First-principles data

[the study of doping limits (r2SCAN, against HSE06's band edges)] ordered Mg0.5Zn0.5As [Pca21, no. 29]: p-type pinning level E_pin − E_VBM = -0.41 eV, n-type pinning energy below the CBM = 0.25 eV
[the study of doping limits (r2SCAN, against HSE06's band edges)] cadmium zinc tin nitride CdZn3Sn4N8 [P-4, no. 81]: p-type pinning level E_pin − E_VBM = 1.49 eV, n-type pinning energy below the CBM = -1.49 eV
[the study of doping limits (r2SCAN, against HSE06's band edges)] Er2Pt2O7 [Fd-3m]: p-type pinning level E_pin − E_VBM = -0.75 eV
[the study of doping limits (r2SCAN, against HSE06's band edges)] magnesium zinc gallium telluride MgZnGa4Te8 [P-4, no. 81]: p-type pinning level E_pin − E_VBM = 0.68 eV, n-type pinning energy below the CBM = 0.56 eV, minimum of the electron and hole doping limits = 0.56 eV
[the study of doping limits (r2SCAN, against HSE06's band edges)] rubidium erbium iridium sulfide Rb7Er6IrS14 [R-3, no. 148]: p-type pinning level E_pin − E_VBM = -0.41 eV, n-type pinning energy below the CBM = 1.03 eV
[the study of doping limits (r2SCAN, against HSE06's band edges)] chalcopyrite CuBS2: p-type pinning level E_pin − E_VBM = -0.77 eV, n-type pinning energy below the CBM = 1.50 eV
[the study of doping limits (r2SCAN+rVV10, against HSE06's band edges)] OsSeS [P213, no. 198]: p-type pinning level E_pin − E_VBM = -0.36 eV, n-type pinning energy below the CBM = -1.59 eV
[the study of doping limits (r2SCAN, against HSE06's band edges)] InAl11O17 [P63/mmc]: p-type pinning level E_pin − E_VBM = 1.67 eV
[the study of doping limits (r2SCAN, against HSE06's band edges)] ordered Mg0.5Zn0.5O [I-42d, no. 122]: p-type pinning level E_pin − E_VBM = 0.12 eV, n-type pinning energy below the CBM = -1.33 eV
[the study of doping limits (r2SCAN, against HSE06's band edges)] potassium sodium copper selenide K3NaCu4Se4 [P-3m1, no. 164]: p-type pinning level E_pin − E_VBM = -1.37 eV, n-type pinning energy below the CBM = 0.98 eV
[the study of doping limits (r2SCAN+rVV10, against HSE06's band edges)] B4As3P [Pmn21, no. 31]: p-type pinning level E_pin − E_VBM = -1.23 eV, n-type pinning energy below the CBM = -0.11 eV
[the study of doping limits (r2SCAN+rVV10, against HSE06's band edges)] Sr2Ga2Ge2O [P63/mmc, no. 194]: p-type pinning level E_pin − E_VBM = 0.02 eV, n-type pinning energy below the CBM = -0.17 eV
[the study of doping limits (r2SCAN+rVV10, against HSE06's band edges)] lead cadmium sulfide PbCd2S3 [P-3m1, no. 164]: p-type pinning level E_pin − E_VBM = -0.49 eV, n-type pinning energy below the CBM = 0.04 eV
[the study of doping limits (r2SCAN+rVV10, against HSE06's band edges)] Sn2Ge9Si4 [C2221, no. 20]: p-type pinning level E_pin − E_VBM = -0.52 eV
[the study of doping limits (r2SCAN+rVV10, against HSE06's band edges)] ordered In0.25Al0.75Sb [Pmn21, no. 31]: p-type pinning level E_pin − E_VBM = -0.68 eV, n-type pinning energy below the CBM = -0.08 eV
[the study of doping limits (r2SCAN, against HSE06's band edges)] NaLiMgSiTe4 [Pc]: p-type pinning level E_pin − E_VBM = 0.72 eV, n-type pinning energy below the CBM = 1.25 eV, minimum of the electron and hole doping limits = 0.72 eV
[the study of doping limits (r2SCAN+rVV10, against HSE06's band edges)] indium antimonate (InSbO4) [P21/c, no. 14]: p-type pinning level E_pin − E_VBM = 1.69 eV, n-type pinning energy below the CBM = -1.27 eV
[the study of doping limits (r2SCAN, against HSE06's band edges)] barium lutetium sulfide BaLu2S4 [Pnma, no. 62]: p-type pinning level E_pin − E_VBM = -0.30 eV, n-type pinning energy below the CBM = -1.09 eV, larger of the n-type and p-type doping limits = -0.30 eV
[the study of doping limits (r2SCAN, against HSE06's band edges)] Ba2O(O2) [P4/nmm, no. 129]: p-type pinning level E_pin − E_VBM = -0.04 eV, n-type pinning energy below the CBM = 1.55 eV
[the study of doping limits (r2SCAN+rVV10, against HSE06's band edges)] calcium lead sulfide Ca3PbS4 [Cmmm, no. 65]: p-type pinning level E_pin − E_VBM = -0.70 eV, n-type pinning energy below the CBM = 1.03 eV
[the study of doping limits (r2SCAN, against HSE06's band edges)] 4H-GaAs [P63mc]: p-type pinning level E_pin − E_VBM = -0.89 eV, n-type pinning energy below the CBM = -0.28 eV
[the study of doping limits (r2SCAN+rVV10, against HSE06's band edges)] InGaAs2 [F-43m]: p-type pinning level E_pin − E_VBM = -0.70 eV, n-type pinning energy below the CBM = -0.91 eV
[the study of doping limits (r2SCAN, against HSE06's band edges)] Ba3Al2P4 [Pnma]: p-type pinning level E_pin − E_VBM = 0.17 eV, n-type pinning energy below the CBM = 0.07 eV
[the study of doping limits (r2SCAN, against HSE06's band edges)] ZnAl2GeP4 [I-4, no. 82]: p-type pinning level E_pin − E_VBM = 0.52 eV, n-type pinning energy below the CBM = 0.43 eV, minimum of the electron and hole doping limits = 0.43 eV
[the study of doping limits (r2SCAN+rVV10, against HSE06's band edges)] potassium magnesium selenide K2MgSe2 [Ibam, no. 72]: p-type pinning level E_pin − E_VBM = 0.06 eV, n-type pinning energy below the CBM = -0.15 eV
[the study of doping limits (r2SCAN, against HSE06's band edges)] rhombohedral BTO [R3m, no. 160]: p-type pinning level E_pin − E_VBM = 1.05 eV, n-type pinning energy below the CBM = -0.58 eV
[the study of doping limits (r2SCAN, against HSE06's band edges)] delafossite copper indium oxide [R-3m, no. 166]: p-type pinning level E_pin − E_VBM = -0.41 eV
[the study of doping limits (r2SCAN+rVV10, against HSE06's band edges)] sodium tantalum telluride NaTaTe2 [P63/mmc, no. 194]: p-type pinning level E_pin − E_VBM = -1.23 eV, n-type pinning energy below the CBM = 1.12 eV
[the study of doping limits (r2SCAN, against HSE06's band edges)] Cd2ZnSe3 [Imm2]: p-type pinning level E_pin − E_VBM = -0.25 eV, n-type pinning energy below the CBM = -0.73 eV
[the study of doping limits (r2SCAN+rVV10, against HSE06's band edges)] diphosphorus trioxide (P2O3) [P21, no. 4]: p-type pinning level E_pin − E_VBM = -0.92 eV
[the study of doping limits (r2SCAN, against HSE06's band edges)] antiferroelectric potassium cyanide: p-type pinning level E_pin − E_VBM = 4.57 eV, n-type pinning energy below the CBM = 0.51 eV
[the study of doping limits (r2SCAN, against HSE06's band edges)] SrCu2SiS4 [P3121, no. 152]: p-type pinning level E_pin − E_VBM = -0.09 eV, n-type pinning energy below the CBM = 1.93 eV